DFT results

4H-germanium in P6<sub>3</sub>/mmc, under +3% shear between [0001] and [11-20] / r²SCAN (remark: without LO-TO splitting) / ω<sub>max</sub>(Γ): 297 cm^-1; vs measured: unstrained Ge (diamond, Fd-3m): highest zone-centre phonon 300.7 cm⁻¹ (single crystal, 298 K, Raman scattering)